Calculated properties

At the LAK level, Li₆AlP₃ [Imm2] shows a net magnetic moment μ of 0.0 μ_B/atom.
At the DFT (PBE) level, Lu₃Ir₇B₂ [R3̄m] shows a net magnetic moment μ of 0.0 μ_B/atom.
According to r2SCAN+rVV10, Tl₂MgO₂ [P3̄m1] has a net magnetic moment μ of 0.0 μ_B/atom.
At the DFT (r2SCAN) level, Pd₇Cd₄As₆ [Im3̄m] shows a net magnetic moment μ of 0.0 μ_B/atom.
At the DFT (r2SCAN) level, CsAgBi₂O₄ [C2/m] shows a net magnetic moment μ of 0.0 μ_B/atom.
At the DFT (r2SCAN) level, BeB2C2 [P-4n2] shows a net magnetic moment μ of 0.0 μ_B/atom.
According to DFT (r2SCAN), Mg₃BN₃ [Cmcm] has a net magnetic moment μ of 0.0 μ_B/atom.
At the DFT (r2SCAN) level, V₂Mo₃Zn₈Al₇ [I4/mmm] shows a net magnetic moment μ of 0.0 μ_B/atom.
According to r2SCAN+rVV10, CsAgSiCl₆ [P4̄2₁m] has a net magnetic moment μ of 0.0 μ_B/atom.
According to DFT (r2SCAN), K₅ZnAs₂Br [P3m1] has a net magnetic moment μ of 0.0 μ_B/atom.
According to DFT (r2SCAN), GdPaPt2 [P21/m] (remark: the magnetic order is undecided) has a net magnetic moment μ of 1.9 μ_B/atom.
At the r2SCAN+rVV10 level, Rb₂TlAuS₂ [Cc] shows a net magnetic moment μ of 0.0 μ_B/atom.
At the DFT (PBE) level, BaPtTe [P6₃mc] shows a net magnetic moment μ of 0.0 μ_B/atom.
At the DFT (r2SCAN) level, CdMn₂Te₄ [Fd3̄m] shows a net magnetic moment μ of 1.1 μ_B/atom.
At the r2SCAN+rVV10 level, LiCO2Br [I4/m] shows a net magnetic moment μ of 0.0 μ_B/atom.
According to hybrid DFT (HSE06), ordered Ba₀.₅Sr₀.₅HfO₃ [Imm2] has a net magnetic moment μ of 0.0 μ_B/atom.
At the r2SCAN+U level, Mn₂(SO₄)₃ [P1] (remark: the magnetic order is undecided) shows a net magnetic moment μ of 0.5 μ_B/atom.
According to PBE0, HBO₂ [Cc] has a net magnetic moment μ of 0.0 μ_B/atom.
According to DFT (r2SCAN), Ba2Cu8S7 [I-4m2] has a net magnetic moment μ of 0.0 μ_B/atom.
According to r2SCAN+U, monoclinic beta-LiFeO₂ has a net magnetic moment μ of 0.0 μ_B/atom.
At the r2SCAN+rVV10 level, GaF3 [R-3c] shows a net magnetic moment μ of 0.0 μ_B/atom.
At the r2SCAN+rVV10 level, CsGaB₂O₅ [C2] shows a net magnetic moment μ of 0.0 μ_B/atom.
According to r2SCAN+rVV10, Li₃Mn₂ZnAs₃ [P3m1] has a net magnetic moment μ of 0.0 μ_B/atom.
At the r2SCAN+U level, Ac2MnFeO6 [I4/m] shows a net magnetic moment μ of 0.0 μ_B/atom.
At the DFT (r2SCAN) level, Ca(O₂)₂ [I4/mmm] shows a net magnetic moment μ of 0.4 μ_B/atom.
At the rev-vdW-DF2 level, Cs₂Se [P4₂/mnm] shows a net magnetic moment μ of 0.0 μ_B/atom.
At the DFT (PBE) level, CsCl-type MgAu shows a net magnetic moment μ of 0.0 μ_B/atom.
At the r2SCAN+rVV10 level, NiTaTe2 [Pmna] shows a net magnetic moment μ of 0.0 μ_B/atom.
At the HSEsol level, Li₃PSe₄ [I4̄3m] shows a net magnetic moment μ of 0.0 μ_B/atom.
At the DFT (PBE) level, BaBOF₃ [P2₁] shows a net magnetic moment μ of 0.0 μ_B/atom.
According to r2SCAN+rVV10, Th₂(CN₂)N₂ [C2/m] has a net magnetic moment μ of 0.0 μ_B/atom.
At the DFT (r2SCAN) level, CsNa2Mn3As3 [P4/nmm] shows a net magnetic moment μ of 0.0 μ_B/atom.